TaV2Ga (P4/mmm) was studied in PET-OMAD-S (machine-learned potential), where its formation enthalpy equals -0.2 eV atom⁻¹.
Cr₅B₂Ge (I4/mcm, #140) was studied in r2SCAN+rVV10, where its DOS within ~0.4 eV of EF equals 0.954 states/eV per atom.
SiGe₅O₁₂ (Cm, #8) was studied in MACE-MPA-0 (machine-learned potential) (remark: doubtful: the cell and its end members may not have kept one structure), where its E_mix (ref. SiO₂ and GeO₂, both Ibam) equals 4.164 meV atom⁻¹.
Ag at the Mg position (Ag_Mg) in MgCuIn₄ (I4/mcm, #140) (1-in-4 replacement) was studied in SevenNet-l3i5 (machine-learned potential), where its energy of substitution equals 0.1 eV.